Simulation summary

Within DFT-PBE, monoclinic Mg1 O3 Zn2 (No. 8) (Cm chemical order, 44% hetero-pairs) is found to have a cell volume per atom of 12.3 A^3/atom.
Within PBE+D4, orthorhombic B3 N2 P1 (No. 38) is found to have a cell volume per atom of 10.9 A^3/atom.